Simulation summary

At the scattering in proportion to the density of states in r2SCAN level, GeS4Zn2 [I-4] (temperature: 300, doping: 19) shows an n-type Seebeck coefficient S (10¹⁹ cm⁻³, 300 K, DOS-proportional scattering) of -91 uV/K and a thermopower at 300 K for 10¹⁹ cm⁻³ hole doping with a scattering rate proportional to the density of states of 349 uV/K.